crystal, method, remark, result
a single W adatom on two layers of pseudomorphic Rh on Ru(0001), PBEsol, the added element's arrangement is assumed, closest Rh separation at the diffusion saddle point (lowest-barrier hop) 2.23 angstrom; zTS − z_top(clean) for the lowest-barrier hop 1.57 angstrom; Bader charge at the transition state of the lowest-barrier hop 0.74 e; absolute Hirshfeld spin moment of the adatom at the saddle point of the easiest hop 0.00 Bohr magnetons
one adsorbed Sn atom on an Rh(100) substrate, r2SCAN+rVV10, the program warned about an electronic state, "nearest-neighbour distance to Rh at the preferred adsorption site 2.67 angstrom; perpendicular height over the clean surface's highest atom, in the most favorable site 1.88 angstrom; net Bader charge at the lowest-energy adsorption site 0.52 e; unsigned Hirshfeld spin moment of the adatom in its ground-state adsorption site 0.00 Bohr magnetons"